First-principles data

According to PBEsol+D3, As1 Au1 Cu2 Te4 in I-42m, No. 121 (using the AgCu2AsTe4 cell parameters) has a mean density of states in a window of roughly ±0.2 eV centred on E_F of 0.362 states/eV per atom.
According to r2SCAN-L, MgRuSn in Pmmm (on the lattice of MgRuGa) has a mean density of states in a window of roughly ±0.2 eV centred on E_F of 0.388 states/eV per atom and an average electron speed at the Fermi level of 7.598 10⁵ m/s.